PBEsol gives Hf5ZrN4O6 (Cm) a formation enthalpy of -2.75 eV per atom.

PBEsol predicts that tetragonal Nb5 S2 (I4/mmm, no. 139) has a formation enthalpy of -0.63 eV per atom.

HSE06 predicts that the (110) surface of Rb3O4F (I4/mmm) (11.4 Å film) (remark: doubtful) has a computed band-gap energy of 0.25 eV.

PBEsol predicts that the (100) surface of perovskite SrIrO3 (Pnma) (5.6 Å film) has a density of states N(E) averaged over approximately EF ± 0.2 eV of 0.595 states/eV per atom.

HSE06 gives magnesium-site copper (Cu_Mg) in trigonal Mg2 Pd2 Sc1 (P-3m1, no. 164) (1 out of 12) a substitution energy E_sub of 0.78 eV.

HSEsol predicts that the hexagonal Ge2 Mn6 P1 (10-10) surface (P-62m, no. 189) (d_slab = 5.5 Å) has a computed band-gap energy of 0.00 eV.

GAM predicts that a neutral selenium-site vacancy (V_Se) (site 2 of 7) in trigonal ordered InSe₀.₈₇₅S₀.₁₂₅ (P3m1, no. 156) (vs. pure elements, 48 atoms/cell) (remark: doubtful: it includes the strain energy of another functional's geometry) has a defect formation enthalpy ΔHf of 1.53 eV.

HSE06 predicts that a (100) slab of C1 Ca1 N1 Ni1 (film thickness ~9 Å, plane indexed on the ordered lattice, Sr replacing the outermost Ca atoms) has a computed band-gap energy of 0.00 eV.

rVV10 predicts that niobium-site tantalum (Ta_Nb) in 2H-NbSe₂ (1 out of 8) has an a-axis length of 3.507 Å, a lattice parameter c of 12.97 Å, an avg. dopant–NN distance (6 neighbors) of 2.628 Å and a relative change in volume per atom of -0.030 %.

PBEsol predicts that orthorhombic Al1 Ti5 (Cmmm, no. 65) has a formation enthalpy of -0.16 eV per atom.

r²SCAN+D3(BJ)-ATM gives Ga4TeSeS2 (Pm) a mean atomic volume of 25.0 Å^3/atom.

rVV10 gives Pd substituting for Al in Pt3Al (I4/mcm) (25% Pd) a density of states N(E) averaged over approximately EF ± 0.4 eV of 0.883 states/eV per atom.